compound, space group, functional, remark, Cu3Ag3Sn2–Ag3Pd3Sn2 mixing energy (Pmm2 endmembers as reference) [meV/atom]
CuAg6Pd5Sn4, Fmm2, GAM, doubtful: it includes the strain energy of another functional's geometry, -8.898